Computed values

bare In0.5Ga0.5As(110), Si atom (in H2ISi; bonded to 2 H and I, and to As of the surface) of reacted SiH2I2 (split into H2ISi (on As) and I (on In)), coverage 0.69 per nm² by HSE06 ΔSCF on r2SCAN+rVV10 geometries (remark: its lab check passed, but had no case like this; the alloy is an ordered stand-in; other products may be lower) -> binding energy E_b of the silicon 2p3/2 level with respect to the vacuum level of the surface without adsorbates (calibrated to one measured line) 106.04 eV
reaction in which H2O2 in water oxidizes the silicon–germanium bond of the SiGe model cluster SiH2(GeH3)-GeH3, without additional explicit water molecules, one-step (concerted) oxidation, etchant at 1 M by ωB97M-V/SMD//B3LYP-D4 (remark: this method missed its lab check; the change with temperature is unreliable; ωB97M-V's barriers for Ge and SiGe are far above those from measured etch rates) -> Δ‡G at 80 °C (greatest increase from the reactants or any preceding local minimum) 171.4 kJ mol⁻¹, log10 of the pseudo-first-order Eyring rate constant per bond in s⁻¹ at 80 °C and 1 mol/L etchant -12.5
α-Al2O3 (space group R-3c), Ga on Al's site next to interstitial O, charge -1, spin 1/2, about C1 symmetry, nucleus: Al with 6 O at 1.84 to 2.04 Å, 2.73 Å from the atom with the most spin by r2SCAN on HSE06 geometries (remark: this charge is never the stable one; the isotropic part lacks core polarization) -> isotropic component of the aluminum-27 hyperfine interaction -11.9 MHz, ²⁷Al anisotropic hyperfine constant b (A∥ = a + 2b) 0.65 MHz
rhombohedral BaTiO3 (space group R3m), Mg on Ba's site, with the pure elements as reservoirs by rev-vdW-DF2 with HSE06 band edges (remark: not checked against measurements) -> formation energy ΔE_f with the Fermi level at the center of the bandgap 2.78 eV, favoured charge state with the Fermi energy at the middle of the band gap 0.00 e
gaseous PH2Ph, name: phenylphosphine by G0W0@ωB97X-D3(BJ)//ωB97X-D3(BJ) -> binding energy of occupied level 7, counted from the highest, with levels of like energy grouped 13.8 eV, binding energy of occupied level 8, counted from the highest, with levels of like energy grouped 14.6 eV, binding energy of occupied level 9, counted from the highest, with levels of like energy grouped 15.4 eV, binding energy of occupied level 10, counted from the highest, with levels of like energy grouped 17.2 eV, binding energy of occupied level 11, counted from the highest, with levels of like energy grouped 19.0 eV, binding energy of occupied level 12, counted from the highest, with levels of like energy grouped 19.8 eV
NiSi (nickel monosilicide) (space group Pnma, orthorhombic), pair of off-center substitutional O atoms on Ni sites, MnP-type structure, 96-site supercell by RPBE on rescaled r2SCAN geometries (remark: not checked against measurements; may include binding to the vacancy beside O; the two sharing one site, which wasn't tried, may be lower) -> binding energy E_b in the most energetically favorable arrangement identified (positive values indicate attraction) 1.472 eV
CoSi2 (cobalt disilicide), non-close-packed step running along [11-2] on the (111) surface, fluorite structure, unreconstructed, full Si-Co-Si trilayer termination, single-layer step on vicinal (597), terrace width 13.2 Å, most stable edge in PBEsol at midpoint chemical potentials, lowest-coordinated edge atom 5-fold Si, 1 excess Si per period relative to bulk and terraces by DFT (PBEsol) -> drop in ledge energy per repeat length on geometry optimization 152 meV, total coordination deficit per step period relative to the terraces (r_cut = 2.76 Å) 4, repeat distance along the step 6.51 Å, step height h 3.07 Å
Pmc21 MgZnO2 doped with 1.3×10^21 cm^-3 H on O sites (3.12% substitution), ordered alloy, periodic array of neutral dopants, site beside 2 Mg and 2 Zn, at the undoped r2SCAN lattice, site symmetry m, no spin-orbit coupling by HSE06 on r2SCAN geometries (remark: this method missed its lab check; another form is close in energy, and other methods may prefer it) -> optical mass for E ∥ a in the rigid-band model of the undoped crystal at matched electron density 0.480 m_e, b-axis optical effective mass of the pure host with the Fermi level rigidly shifted to give the same electron density 0.496 m_e, m*_opt ∥ c (undoped host, rigid bands, same n) 0.488 m_e
Hf substituting for Ga near the a-HfO2/a-InGaZnO4 interface, 6.1 Å into the amorphous InGaZnO4 from interface 1, at a site bonded to 4 O, Fermi level at the VBM of amorphous InGaZnO4, against hcp Hf and α-Ga by hybrid DFT (HSE06) (remark: one site in one model; a hybrid's energy for a metal is a doubtful reference; not checked against measurements) -> ΔE_f, charge state +1 -6.75 eV
Zn/Sn co-substituted GaN in the layered hexagonal phase, kept flat, with cation-site fractions of 8.33% and 8.33%, respectively, fully relaxed Ga40Zn4Sn4N48 supercell, one special quasi-random structure by HSE06 on r2SCAN+rVV10 geometries (remark: not checked against measurements) -> ΔE_v relative to wurtzite (anion alignment) 0.27 eV, CBO with respect to the wurtzite phase (anion-aligned, positive if higher than in wurtzite) 0.11 eV
an extra Ni atom in amorphous AlN, Fermi level at mid-gap by DFT (r2SCAN) (remark: not checked against measurements; a learned potential made the glass) -> q of the most stable charge state 0.00 e
Br-covered Ru(10-10) at a coverage of 2.2 Br atoms/nm², starting from the clean surface, 0.92 nm² supercell by rev-vdW-DF2//r2SCAN+rVV10 (remark: its electronic state is in doubt; r2SCAN+rVV10 missed its lab check on level shifts; r2SCAN+rVV10's magnetism here may be an artefact) -> work function 5.15 eV, Δφ vs. the unmodified surface 0.13 eV